Crystal & Symmetry & Theory & Maximum atomic magnetic moment μ$_{max}$ [Bohr magnetons] & μ_0M_s [T] & abs(P(E$_{F}$)) [%] \\
\hline
V$_{4}$Al$_{5}$ & No. 12 & r2SCAN & 1.61 & 0.00 & 0.00 \\